Computed values

* amorphous Si–Al–Zr–O–N (25.9 at.% Si, 8.4 at.% Al, 5.6 at.% Zr, 29.5 at.% O and 30.7 at.% N): r²SCAN (remark: a learned potential made the glass) ε(0) 9.01
* amorphous Si53Mg33Y14 oxide: HSE (remark: a learned potential made the glass) computed bandgap energy with band tails included 5.56 eV